Task: estimate the r2SCAN result for the recoil ejection of MoCl2 from the surface of monolayer of MoS2, then modified (S replaced by Cl: 2.9 per nm²) (kick along the outward normal to the group MoCl2 as a whole with ligands that it shared with its neighbours, which has 4 Mo-S and 4 Cl-Mo bonds to the surface and whose Mo lies 1.90 Å below the highest atom, 1.40 nm² cell at 0 K) (remark: not checked against measurements).
Answer: frozen-atom removal energy (to take neutral MoCl2 far away with every atom frozen) 9.84 eV

Task: estimate the r2SCAN result for vanadium (V, which isn't a vacancy) on Al's site in Ga3AlP4 (space group P-43m) (an ordered alloy).
Answer: distance from the V atom to its nearest neighbour, P (charge +1) 2.34 Å, displacement of the V atom from the lattice site (charge +1) 0.02 Å, distance from the V atom to its nearest neighbour, P (charge 0) 2.38 Å, displacement of the V atom from the lattice site (charge 0) 0.01 Å, distance from the V atom to its nearest neighbour, P (charge -1) 2.39 Å and displacement of the V atom from the lattice site (charge -1) 0.14 Å

Task: estimate the binary-encounter-Bethe (BEB) theory on G0W0 levels//ωB97X-D3(BJ) result for gaseous SiFClBrI (name: bromochlorofluoroiodosilane) (remark: this method missed its lab check).
Answer: peak total electron-impact ionization cross section 15.8 Å²

Task: estimate the HSE06 result for F_As in GaAs (gallium arsenide) (total magnetic moment 1 μB for q = +1 and 0 μB for q = 0) (remark: one charge is never the lowest (negative U); it has rearranged away from the named sites).
Answer: transition level above valence band (+1/0) 0.29 eV and transition level below conduction band (+1/0) 1.06 eV

Task: estimate the r²SCAN+rVV10 result for the reaction CH3* + H* → CH4(g) (recombinative desorption) at two top atoms that face each other across a trough (Ge-CH3 and Ge-H) on otherwise H-covered Si(110) (1.25 nm² cell) (remark: not checked against measurements; a state with two lone dangling bonds may have a lower, spin-polarized form).
Answer: reaction energy (to the separated products) 1.29 eV, reaction energy (to the adsorbed products, before desorption) 1.19 eV and desorption energy of the gaseous product 0.10 eV

Task: estimate the rev-vdW-DF2 result for the band of the bend of GeH bonded to three Ge (2 modes per cell) at the reacting site after the step SiH4(g) → SiH3* + H* (at the two atoms of one dimer (bare Ge and bare Ge)) on otherwise Cl-covered Ge(001)-2×1 (2.6 nm² cell) (remark: the product may have lower forms).
Answer: harmonic wavenumber (intensity-weighted mean) 510 cm-1

Q: What does harmonic transition-state theory on rev-vdW-DF2 give for the Si2H6* → 2 SiH3* step on MoSi2(112) (tetragonal, Si-terminated) at an I precoverage of 5.6 atoms per nm² (simulation cell of 1.24 nm² in the surface plane) (remark: this method missed its lab check on clean surfaces' barriers; the surface itself rearranges; the barrier may be far too high, as the path may not begin at the reactant's lowest pose; the layer rearranges into a higher form than its reference, and a lower one may exist; the search may have missed a lower arrangement of the layer)?
A: The log10 of the forward rate constant in s⁻¹ (200 °C) is -6.9, the log10 of the forward rate constant in s⁻¹ (300 °C) is -3.8, the log10 of the forward rate constant in s⁻¹ (400 °C) is -1.6 and the log10 of the backward rate constant in s⁻¹ (300 °C, per site at unit coverages) is -0.7.

Q: What does ωB97M-V/SMD//B3LYP-D4 give for the transition state in the aqueous cleavage of the Ti-O bond of Ti(OSiH3)2(OH)-OSiH3 (a cluster model of a silicate of Ti) by OH⁻ (3 further explicit waters, etchant at 1 mol/L, hydrolysis; at this point: Ti-O breaks)?
A: The Ti-O Wiberg bond order (bond to the leaving group) is 0.06, the intrinsic atomic orbital charge on the central Ti is 1.41 e and the intrinsic atomic orbital charge on the leaving O is -0.90 e.

Task: estimate the PBEsol result for the band of the Mo-Cl stretch of Cl bonded to Mo (mixed with the Mo-O stretch of OH bonded to Mo and Si; 2 modes per cell) at the reacting site before the step O-H* + O-MoCl4* → (O)2MoCl3* + HCl (earlier: MoCl5 binds at O-H and loses Cl as HCl) on SiO2 (amorphous, surface OH: 4.1 nm⁻²) (lateral cell size 1.5 nm²) (remark: not checked against measurements; one small patch, and a learned potential made the glass; less sure, as it couples to atoms that were held).
Answer: infrared intensity (per cell, field normal to the surface) 50 km/mol

Q: What does HSE06 give for a Si vacancy near the interface of amorphous SiO2 on amorphous InGaZnO4 (1.8 Å into the amorphous SiO2 from interface 1) (remark: one site in one model; includes a wider rearrangement of the stack; an unsure charge correction; this method missed its lab check)?
A: The transition level above valence band of amorphous InGaZnO4 (0/-2) is 1.91 eV and the transition level above valence band of amorphous InGaZnO4 (-2/-4) is 2.37 eV.

Q: What does r²SCAN+rVV10 give for the etch step (*N)2Si(OH)2 + H2O(g) + H2O(g) → (*N)Si(OH)3 + *NH + H2O(g) (H2O breaking the Si-N back bond, with a second H2O as the proton's relay; once the site has reacted with 1 H2O; the site also has a dative bond to *NH2) on β-Si3N4(0001) with surface group densities of 6.0 nm⁻² for NH2 and 6.0 nm⁻² for NH (periodic slab with a lateral area of 1.50 nm²) (remark: not checked against measurements)?
A: The co-adsorption energy of both molecules before reaction (negative if bound) is -1.23 eV.

Q: What does a mean-field microkinetic model on rev-vdW-DF2 (worse than guessing on published processes) give for thermal ALD of NiAl on Al-terminated NiAl(100) from NiCl2, then Al(CH3)2Cl, then H2 (doses: 10 Pa for 2 s then 100 Pa for 10 s then 100 Pa for 10 s, with 5 s purges) (remark: this model missed its lab check; growth may be false or begin too cold, as the functionals may put it too far downhill; growth from the precursor alone may be false; saturation is unsure, as dense layers rebuild the surface; unlimited, CVD-like growth from an endless supply of gas, with solid C favoured)?
A: The net Al growth per cycle (400 °C) is 5.4 atoms/nm² and the net Ni growth per cycle (400 °C) is 7.7 atoms/nm².